When Cu<sub>2</sub>HgSiTe<sub>3</sub>Se (Cm, #8) is calculated with r²SCAN+rVV10 shifted to the HSE06 gap, the index of refraction at 589 nm along a principal axis tilted 15° from a is 3.67, the refractive index n<sub>b</sub> at 589 nm is 3.95 and the n(589 nm) at 21° from c is 3.98.
We ran r2SCAN on Pd<sub>8</sub>Bi<sub>4</sub>S (Pmm2, #25) and found that its Pd 4d contribution to N(E<sub>F</sub>) in states per eV per Pd atom is 0.36, its Bi 6s contribution to N(E<sub>F</sub>) in states per eV per Bi atom is 0.058, its Bi 6p contribution to N(E<sub>F</sub>) in states per eV per Bi atom is 0.47 and its S 3p contribution to N(E<sub>F</sub>) in states per eV per S atom is 0.86.